r2SCAN gives tetragonal scandium palladium phosphide ScPd5P [P4/mmm] a calculated band gap of 0.00 eV. an optimally tuned hybrid with spin-orbit coupling predicts that monoclinic ZnC4O4N6H10Cl2 [P2_1/c] has a calculated band gap of 8.65 eV. PBE0 predicts that Ba5Sc6O14 [Cmc21] has a calculated band gap of 5.81 eV. HSE06 gives rhombohedral rubidium cadmium phosphide Rb4CdP2 [R-3m] a calculated band gap of 1.33 eV.